CuAuPd (space group I4mm) | PBEsol | second-order elastic constant C13: 177.0 GPa | second-order elastic constant C33: 193.2 GPa | second-order elastic constant C44: 93.32 GPa | directionally averaged bare plasma frequency: 6.610 eV | intraband plasma frequency ω_p (E ∥ ab): 6.630 eV | Drude ħω_p (c-axis component): 6.569 eV
Co3Ag2Ru3 (space group P3m1) | r2SCAN+rVV10 (remark: not the ground state) | electronic density of states near the Fermi level (within about 0.2 eV): 0.823 states/eV per atom | spin polarization near E_F: 0.82 % | largest atomic spin magnetic moment: 2.092 μ_B
AgSr₂LiO₄ (space group P4/mmm) | AFQMC | crystal binding energy relative to isolated atoms: 4.325 eV atom⁻¹
SnInNi (space group I4/mmm) | MACE-MPA-0 (machine-learned potential) | Hill shear modulus: 22.78 GPa | E_Hill: 61.59 GPa | second-order elastic constant C11: 107.2 GPa | second-order elastic constant C12: 46.96 GPa | second-order elastic constant C13: 42.45 GPa | second-order elastic constant C33: 152.2 GPa
Bi₃AgO₆ (space group P2/m) | r2SCAN | volume: 15.3 A^3/atom
FeLiF₄ (space group Cmmm) | HSE06 | formation energy: -2.80 eV atom⁻¹
Zn₄MgSe₂Te₃ (space group R3m) | PET-MAD-S 1.6+D3(BJ) (machine-learned potential) | bulk modulus: 51 GPa
Ca2La2Ru (space group P4/mmm) | vdW-DF-C09 | lowest ω_opt(Γ) (< 0 if imaginary): 28.45 cm^-1
PdNiCo₄Sc₆ (space group I4/mmm) | rVV10 | magnetic moment: 0.15 Bohr magnetons per atom
Pb₂ZrS₅Se (space group P3m1) | r2SCAN+D3(BJ) | calculated band gap: 0.26 eV
Mo₄Sr₂SiGe₃C₂ (space group I4mm) | MACE-MPA-0 (machine-learned potential) | formation energy: -0.26 eV atom⁻¹
Rb4GaBr5 (space group I4) | PBEsol | second-order elastic constant C13: 4.49 GPa | second-order elastic constant C33: 30.75 GPa | second-order elastic constant C44: 3.57 GPa | ν_H: 0.294 | polycrystalline longitudinal elastic wave velocity v_l: 2.530 km/s | v_t (polycrystal): 1.366 km/s
V₂Nb₃HfN₆ (space group P3m1) | LDA | electronic density of states near the Fermi level (within about 0.4 eV): 0.338 states/eV per atom
BeCd₂MgS₄ (space group Pm) | DD-RSH-CAM | calculated band gap: 3.64 eV
RuAlAs (space group P4/nmm), in the unit cell of MgRuAs | r2SCAN | electronic density of states near the Fermi level (within about 0.2 eV): 0.231 states/eV per atom | directionally averaged bare plasma frequency: 2.648 eV | intraband plasma frequency ω_p (E ∥ ab): 2.089 eV | Drude ħω_p (c-axis component): 3.509 eV | ρ × λ (directional average): 41.48 10⁻¹⁶ Ω m² | ρ_0λ within the basal plane: 55.97 10⁻¹⁶ Ω m²
Ga₂AlInTeSe₃ (space group Cm), +1.6% (100) biaxial strain, out-of-plane dimension fixed | HSE06+D3(BJ) | calculated band gap: 1.19 eV
Al₂Se₂Te (space group I4₁md) | PBEsol | lowest ω_opt(Γ) (< 0 if imaginary): 43.86 cm^-1 | mean electronic dielectric constant ε_∞: 6.310 | κ_l,avg (300 K): 2.191 W/(m K) | κ_ph(300 K) perpendicular to the c axis: 2.138 W/(m K) | phonon thermal conductivity along the c-axis at room temperature: 2.297 W/(m K) | isotopically pure lattice thermal conductivity κ_pure at room temperature, averaged over x, y and z: 2.226 W/(m K)
Lu₂Sr₃O₅Te (space group P4/mmm) | r2SCAN | formation energy: -3.17 eV atom⁻¹
PbSn₂Pt₃ (space group R32) | N12 | electronic density of states near the Fermi level (within about 0.4 eV): 0.413 states/eV per atom
Al₃InSb₄ (space group Cm) | AM05 | lowest ω_opt(Γ) (< 0 if imaginary): 41.89 cm^-1
Al₃GaIn₂Sb₆ (space group P31m) | r2SCAN | volume: 31.1 A^3/atom
Zn₂CdSeTeS (space group Cm) | HSE06 | volume: 25.7 A^3/atom
Cu2TeCl6 (space group R-3) | r2SCAN+D3(BJ) | lowest ω_opt(Γ) (< 0 if imaginary): 57.15 cm^-1
CdZn3Se3Te (space group R3m) | PET-MAD-S 1.6 (machine-learned potential) | volume: 25.6 A^3/atom